Calculated properties

Task: estimate the LAK result for CrB-type vanadium monoboride (uniaxial strain ε = -2.4% along [010]).
Answer: electronic DOS in a window of about ±0.2 eV centered on the Fermi energy 0.279 states/eV per atom, average Fermi velocity 3.973 10⁵ m/s, E_strained − E_unstrained 11.61 meV per atom and uniaxial stress (+ tensile, − compressive) -16.76 GPa

Q: What does PET-MAD-S 1.6 (machine-learned potential) give for BaRaZrSnO6 [F-43m]?
A: The atomic volume is 15 Å³/atom.

Q: What does SevenNet-l3i5+D3(BJ) (machine-learned potential) give for LaSeO3Cl [P21/m]?
A: The lowest zone-centre optic mode frequency (negative when imaginary) is 34.34 cm⁻¹.

Q: What does r²SCAN+SOC give for NbTiSi [I4/mmm]?
A: The atomic volume is 16 Å³/atom.

Task: estimate the PBEsol result for MgCdSeS [Pc].
Answer: E_form -0.9 eV atom⁻¹

Q: What does rMGGAC give for Ba2Sb [I4/mmm] (uniaxial strain ε = -0.5% along [110]) (remark: doubtful)?
A: The electronic DOS in a window of about ±0.2 eV centered on the Fermi energy is 0.398 states/eV per atom.

Q: What does HSE12s give for Cd3SbClI2 [Pm]?
A: The atomic volume is 39 Å³/atom.

Q: What does Stillinger-Weber (force field) give for Cd4Hg3S6Se [R3m] (at 4 GPa)?
A: The lowest zone-centre optic mode frequency (negative when imaginary) is 29.00 cm⁻¹.

Task: estimate the r2SCAN result for Ra2LaSbO6 [R-3].
Answer: atomic volume 17 Å³/atom

Q: What does PET-OMat-S (machine-learned potential) give for CoAu5 [Cmmm] (remark: not the ground state; doubtful: it relaxed to a cell whose proportions differ from the given one's by over 8%; without LO-TO splitting)?
A: The top zone-centre optical mode is 149 cm⁻¹.

Q: What does r2SCAN give for CuCd2GaTe4 [I-42m]?
A: The lowest zone-centre optic mode frequency (negative when imaginary) is 45.02 cm⁻¹, the κ_l,avg (300 K) is 4.544 W m⁻¹ K⁻¹, the κ_L perpendicular to c at 300 K is 4.608 W m⁻¹ K⁻¹, the c-axis κ_lat at 300 K is 4.416 W m⁻¹ K⁻¹ and the mean κ_lat of the monoisotopic crystal at T = 300 K is 4.609 W m⁻¹ K⁻¹.

Task: estimate the HSE06 result for Sr2AlNbO6 [Fm-3m] (+1% biaxial strain in the (001) plane).
Answer: theoretical E_g 4.5 eV

Task: estimate the RPA@r²SCAN result for Ga2CO [P-4m2].
Answer: E_form -0.8 eV atom⁻¹

Task: estimate the PBEsol+D3 result for BaCuGa3 [I4mm] (remark: doubtful: it includes the strain energy of another functional's geometry).
Answer: E_form -0.4 eV atom⁻¹

Q: What does SevenNet-l3i5 (machine-learned potential) give for InGa2AsNSb [P1]?
A: The Hill-averaged shear modulus G_H is 18.50 GPa, the VRH Young's modulus is 49.36 GPa, the max. Γ phonon freq. (computed cell) is 390.9 cm⁻¹, the Poisson's ratio (Voigt–Reuss–Hill average) is 0.334, the longitudinal wave velocity of the polycrystalline aggregate is 3.575 km s⁻¹ and the speed of sound (shear waves, polycrystal) is 1.786 km s⁻¹.

Task: estimate the PBEsol result for Y3Cd2Ag [P4/mmm].
Answer: elastic stiffness c33 87.66 GPa, elastic stiffness c44 40.68 GPa, Drude plasma energy ħω_p averaged over directions 3.540 eV, Drude plasma frequency for light polarized in the basal plane 3.652 eV, c-axis Drude plasma frequency 3.306 eV and orientation-averaged ρλ product 15.03 10⁻¹⁶ Ω m²